Computed values

[PBEsol+U] BaNiZnF6 (P312) (remark: doubtful): effective mass of electrons = 0.53 m_e
[HSE06+D3(BJ)] rhombohedral Ca3S4Sb2Te2 (R-3m, No. 166): effective mass of electrons = 0.21 m_e
[GAM] CaTeO4 (P2/c): effective mass of electrons = 0.52 m_e
[r²SCAN] tetragonal Al2PbS4 (I422, No. 97): effective mass of electrons = 0.31 m_e